We ran transition-state theory on r2SCAN+rVV10 on the reaction O-H* + Hf(NEtMe)4 → O-Hf(NEtMe)3* + HNEtMe (Hf(NEtMe)4 = tetrakis(ethylmethylamido)hafnium) at a full inhibitor layer of trimethoxy(propyl)silane (bound by Si(nPr)(OMe)3 + H* → SiC5H13O2* + CH4O; 2.8 per nm²), less one molecule per cell, on amorphous SiO2 with 4.1 OH per nm² (1.45 nm² cell, gas at 10 Pa) (remark: not checked against measurements; one patch of a glass that a learned potential made; the slab has a lower form; with estimated vibrations) and found that its E_a,des of the gaseous product at 250 °C (Arrhenius) is 0.63 eV, its log10 of the attempt frequency for desorption of the volatile product in s⁻¹ at 250 °C is 18.1 and its log10 k_des (k_des in s⁻¹) for the gaseous product at 250 °C is 12.0.
When an O atom (bonded to 2 Ga and 1 Zn; 3.37 Å from the defect) at an O vacancy holding one H (charge -1; as H on metal; the missing O was bonded to 3 In; nearest metals In at 2.0 Å, In at 2.2 Å, In at 2.3 Å, Ga at 3.2 Å and Zn at 3.6 Å) in low-density a-InGaZnO₄ (ρ = 4.75 g/cm³) is calculated with LAK on r2SCAN geometries (remark: such values missed their lab check; a learned potential made the glass; it may ionize in a larger cell; metals trap two of the electrons, and in HSE06 such forms are almost never as stable as charge +1), the ¹⁷O quadrupole coupling constant (C_Q) is 5.31 MHz.